First-principles data

Crystal & Space group & Theory & Result \\
\hline
monoclinic Cs$_{2}$PuI$_{2}$Br$_{4}$ & C2/m, No. 12 & r2SCAN+U & avg. Bader charge (Cs) 0.87 e; avg. Bader charge (Pu) 2.01 e; avg. Bader charge (I) -0.58 e; avg. Bader charge (Br) -0.65 e \\
Sr2Mg16Al & R3m & DFT-r2SCAN & avg. Bader charge (Sr) 1.28 e; avg. Bader charge (Al) -2.19 e \\
TlSc2I6 & C2/m & r2SCAN+rVV10 & avg. Bader charge (Tl) 0.62 e; avg. Bader charge (Sc) 1.67 e; avg. Bader charge (I) -0.66 e \\
rhombohedral rubidium lanthanum actinium telluride (Rb$_{4}$La$_{3}$AcTe$_{8}$) & R$\bar{3}$m, No. 166 & r2SCAN+rVV10 & avg. Bader charge (Rb) 0.78 e; avg. Bader charge (La) 1.77 e; avg. Bader charge (Ac) 1.91 e; avg. Bader charge (Te) -1.30 e \\
tetragonal Mg-Zr-Ag compound Mg$_{3}$ZrAg$_{4}$ & P4/mmm, No. 123 & DFT-r2SCAN & avg. Bader charge (Mg) 1.55 e; avg. Bader charge (Zr) 1.29 e; avg. Bader charge (Ag) -1.48 e \\
orthorhombic niobium molybdenum silicide (Nb$_{6}$Mo$_{5}$Si) & Immm, No. 71 & DFT-r2SCAN & avg. Bader charge (Nb) 0.65 e; avg. Bader charge (Mo) -0.56 e; avg. Bader charge (Si) -1.08 e \\
cubic copper manganese sulfide (Cu$_{3}$MnS$_{4}$) & P$\bar{4}$3m, No. 215 & DFT-r2SCAN & avg. Bader charge (Cu) 0.58 e; avg. Bader charge (Mn) 1.09 e; avg. Bader charge (S) -0.71 e \\
monoclinic barium gallium selenide (Ba$_{3}$Ga$_{2}$Se$_{6}$) & C2/c, No. 15 & r2SCAN+rVV10 & avg. Bader charge (Ba) 1.48 e; avg. Bader charge (Ga) 1.06 e; avg. Bader charge (Se) -1.09 e \\
orthorhombic protactinium nickel silicide (Pa$_{3}$Ni$_{4}$Si$_{4}$) & Immm, No. 71 & DFT-r2SCAN & avg. Bader charge (Pa) 1.66 e; avg. Bader charge (Ni) -0.81 e; avg. Bader charge (Si) -0.44 e \\
orthorhombic cesium holmium silver telluride (CsHo$_{2}$Ag$_{3}$Te$_{5}$) & Cmcm, No. 63 & r2SCAN+rVV10 & avg. Bader charge (Cs) 0.77 e; avg. Bader charge (Ag) 0.12 e; avg. Bader charge (Ho) 1.79 e; avg. Bader charge (Te) -0.94 e \\
orthorhombic Y-Ni-Ga compound Y$_{2}$NiGa$_{3}$ & Pmm2, No. 25 & DFT-r2SCAN & avg. Bader charge (Y) 1.65 e; avg. Bader charge (Ni) -0.95 e; avg. Bader charge (Ga) -0.78 e \\
monoclinic UAsSe$_{4}$ & P2/m, No. 10 & r2SCAN+rVV10 & avg. Bader charge (U) 1.97 e; avg. Bader charge (As) 0.68 e; avg. Bader charge (Se) -0.66 e \\
monoclinic C$_{10}$H$_{22}$N$_{4}$S$_{2}$ & P2$_{1}$/c, No. 14 & r2SCAN+rVV10 & avg. Bader charge (C) 0.25 e; avg. Bader charge (H) 0.11 e; avg. Bader charge (N) -1.27 e; avg. Bader charge (S) 0.14 e \\
triclinic CdGaF$_{5}$·7H$_{2}$O & P$\bar{1}$, No. 2 & r2SCAN+rVV10 & avg. Bader charge (Cd) 1.45 e; avg. Bader charge (Ga) 2.19 e; avg. Bader charge (O) -1.26 e; avg. Bader charge (H) 0.65 e; avg. Bader charge (F) -0.79 e \\
orthorhombic rubidium calcium aluminum telluride (RbCaAlTe$_{3}$) & Cmcm, No. 63 & r2SCAN+rVV10 & avg. Bader charge (Rb) 0.81 e; avg. Bader charge (Ca) 1.46 e; avg. Bader charge (Al) 1.94 e; avg. Bader charge (Te) -1.40 e \\
orthorhombic lead selenide (PbSe) & Cmcm, No. 63 & r2SCAN+rVV10 & avg. Bader charge (Pb) 0.91 e; avg. Bader charge (Se) -0.91 e \\
tetragonal Hf-Ti-Sn compound HfTiSn & P4/nmm, No. 129 & DFT-r2SCAN & avg. Bader charge (Hf) 1.21 e; avg. Bader charge (Ti) 0.78 e; avg. Bader charge (Sn) -1.99 e \\
tetragonal Zr-Zn compound Zr$_{4}$Zn$_{3}$ & I4/mmm, No. 139 & DFT-r2SCAN & avg. Bader charge (Zr) 0.56 e; avg. Bader charge (Zn) -0.75 e \\
tetragonal calcium niobium nickel arsenide (Ca$_{2}$NbNi$_{3}$As$_{4}$) & P$\bar{4}$m2, No. 115 & DFT-r2SCAN & avg. Bader charge (Ca) 1.41 e; avg. Bader charge (Nb) 1.03 e; avg. Bader charge (Ni) -0.22 e; avg. Bader charge (As) -0.80 e \\
monoclinic Mg-Ag-Au-Ga compound Mg$_{2}$AgAuGa & P2$_{1}$/m, No. 11 & DFT-r2SCAN & avg. Bader charge (Mg) 1.57 e; avg. Bader charge (Ag) -1.10 e; avg. Bader charge (Au) -2.03 e; avg. Bader charge (Ga) 0.00 e \\
OsCl4F2 & P-1 & r2SCAN+rVV10 & avg. Bader charge (Os) 2.15 e; avg. Bader charge (Cl) -0.26 e; avg. Bader charge (F) -0.56 e \\
orthorhombic Sc-Zn-Al compound ScZn$_{2}$Al & Amm2, No. 38 & DFT-r2SCAN & avg. Bader charge (Sc) 1.40 e; avg. Bader charge (Zn) -0.67 e; avg. Bader charge (Al) -0.06 e \\
orthorhombic Ti-Nb-Al compound Ti$_{4}$NbAl & Cmcm, No. 63 & DFT-r2SCAN & avg. Bader charge (Ti) 0.48 e; avg. Bader charge (Nb) -1.26 e; avg. Bader charge (Al) -0.64 e \\
Eu2Ni12P7 & P-6 & DFT-r2SCAN & avg. Bader charge (Eu) 1.34 e; avg. Bader charge (Ni) 0.13 e; avg. Bader charge (P) -0.61 e \\